Calculated properties

Within HSE06, the (Si_Hf + W_Hf) complex in baddeleyite-type HfO2 (charge -1, spin 1/2, about C1 symmetry, nucleus: Hf with 7 O at 2.05 to 2.26 Å, 3.37 Å from the atom with the most spin) (remark: hardly checked against measurements for such a metal; may be spin-contaminated; the isotropic part lacks core polarization) is found to have an isotropic ¹⁷⁷Hf hyperfine coupling a of 26.5 MHz and an axial ¹⁷⁷Hf hyperfine coupling b (A∥ = a + 2b) of -0.72 MHz.